## tetragonal In8RuZr2 (P4/mmm)
r2SCAN results
formation energy: -0.27 eV/atom

## orthorhombic PtPbTe (Pca2_1)
r2SCAN results
formation energy: -0.42 eV/atom

## hexagonal Zn3PdIrNa (P-6m2)
r2SCAN results
formation energy: -0.25 eV/atom

## orthorhombic CoLi2GeO4 (Pmn2_1)
r2SCAN+U results
formation energy: -1.99 eV/atom

## tetragonal TiLi2N2 (P4_2/nnm)
HSE06 results
formation energy: -0.81 eV/atom

## cubic LiNaO (P2_13)
r2SCAN results
formation energy: -1.63 eV/atom

## monoclinic BeMgLaH7 (Cm)
r2SCAN results
formation energy: -0.34 eV/atom

## monoclinic NiCuO2 (C2/m)
HSE06 results
formation energy: -1.07 eV/atom